compound, symmetry, functional, bulk modulus [GPa]
BaTaO3, Pm-3m, DFT (r2SCAN), 196